With r²SCAN, we obtain for Pd occupying a Cu site at the coincidence-site-lattice Σ5 (310)[001] symmetric tilt boundary in θ-CuAl2 (most stable site, solute coverage of 1 atom per 0.91 nm²) a r_min(Pd–Cu) measured from the solute of 2.47 Å, a r_min(Pd–Al) measured from the solute of 2.55 Å, a net atomic charge of the Pd solute (Bader) of -3.11 e and a V_Vor(Pd solute) of 12.8 Å3.